cassiterite (SnO$_2$), He hopping between interstitial positions, path: the lowest for long-range travel along one line, charge 0; DFT (r2SCAN) (remark: not checked against measurements); migration barrier at a hydrostatic volumetric strain of -1.5%: 0.137 eV; migration barrier at a hydrostatic volumetric strain of +1.5%: 0.113 eV; migration energy at -2% biaxial strain in the (001) plane: 0.163 eV; migration energy at +2% biaxial strain in the (001) plane: 0.095 eV; lowest migration barrier over all orientations with uniaxial stress along [100] giving -1% strain: 0.153 eV; lowest migration barrier over all orientations with uniaxial stress along [100] giving +1% strain: 0.146 eV
hafnon (HfSiO$_4$), K hopping between interstitial positions, path: the lowest for long-range travel along one line, charge +1; DFT (r2SCAN) (remark: not checked against measurements); migration barrier at a hydrostatic volumetric strain of -1.5%: 0.066 eV; migration barrier at a hydrostatic volumetric strain of +1.5%: 0.037 eV; migration energy at -2% biaxial strain in the (001) plane: 0.096 eV; migration energy at +2% biaxial strain in the (001) plane: 0.014 eV; lowest migration barrier over all orientations with uniaxial stress along [100] giving -1% strain: 0.054 eV; lowest migration barrier over all orientations with uniaxial stress along [100] giving +1% strain: 0.044 eV
Cu2O (Pn-3m), Ni migration by the interstitial mechanism, path: the lowest for long-range travel, charge 0; DFT (r2SCAN) (remark: a rival form or path lies close; not checked against measurements); migration barrier at a hydrostatic volumetric strain of -1.5%: 0.519 eV; migration barrier at a hydrostatic volumetric strain of +1.5%: 0.536 eV; minimum hopping barrier among orientations at ε$_{biaxial}$ = -2% in the (001) plane: 0.493 eV; minimum hopping barrier among orientations at ε$_{biaxial}$ = +2% in the (001) plane: 0.482 eV; lowest migration barrier over all orientations with uniaxial stress along [110] giving -1% strain: 0.519 eV; lowest migration barrier over all orientations with uniaxial stress along [110] giving +1% strain: 0.510 eV
hcp Co, $\mathrm{Va_{Co}}$-mediated $\mathrm{Au_{Co}}$ diffusion, path: the lowest for long-range travel; RPBE (remark: a rival form or path lies close; this method missed its lab check); migration barrier at a hydrostatic volumetric strain of -1.5%: 1.007 eV; migration barrier at a hydrostatic volumetric strain of +1.5%: 0.937 eV; migration energy at -2% biaxial strain in the (001) plane: 1.009 eV; migration energy at +2% biaxial strain in the (001) plane: 0.913 eV; lowest migration barrier over all orientations with uniaxial stress along [100] giving -1% strain: 0.931 eV; lowest migration barrier over all orientations with uniaxial stress along [100] giving +1% strain: 0.932 eV
CaF2 (Fm-3m), Cu migration by the interstitial mechanism, path: the lowest for long-range travel, charge +2; DFT (r2SCAN) (remark: a rival form or path lies close; the supercell may bias an open shell's anisotropy; not checked against measurements); migration barrier at a hydrostatic volumetric strain of -1.5%: 2.160 eV; migration barrier at a hydrostatic volumetric strain of +1.5%: 1.960 eV; minimum hopping barrier among orientations at ε$_{biaxial}$ = -2% in the (001) plane: 2.101 eV; minimum hopping barrier among orientations at ε$_{biaxial}$ = +2% in the (001) plane: 1.768 eV; lowest migration barrier over all orientations with uniaxial stress along [110] giving -1% strain: 2.067 eV; lowest migration barrier over all orientations with uniaxial stress along [110] giving +1% strain: 2.030 eV
ZrSiO4 (I41/amd), In migration by the interstitial mechanism, path: the lowest for long-range travel along one line, charge +3; DFT (r2SCAN) (remark: a rival form or path lies close; not checked against measurements); migration barrier at a hydrostatic volumetric strain of -1.5%: 0.210 eV; migration barrier at a hydrostatic volumetric strain of +1.5%: 0.210 eV; migration energy at -2% biaxial strain in the (001) plane: 0.658 eV; hopping barrier at ε = -1% under uniaxial stress σ ∥ [100]: 0.319 eV; hopping barrier at ε = +1% under uniaxial stress σ ∥ [100]: 0.094 eV
cubic Pt (Fm$\bar{3}$m), $\mathrm{Va_{Pt}}$-mediated $\mathrm{Re_{Pt}}$ diffusion, path: the lowest for long-range travel; DFT (PBEsol) (remark: a rival form or path lies close; this method missed its lab check); migration barrier at a hydrostatic volumetric strain of -1.5%: 3.031 eV; migration barrier at a hydrostatic volumetric strain of +1.5%: 2.820 eV; minimum hopping barrier among orientations at ε$_{biaxial}$ = -2% in the (111) plane: 2.856 eV; minimum hopping barrier among orientations at ε$_{biaxial}$ = +2% in the (111) plane: 2.663 eV; lowest migration barrier over all orientations with uniaxial stress along [100] giving -1% strain: 2.882 eV; lowest migration barrier over all orientations with uniaxial stress along [100] giving +1% strain: 2.800 eV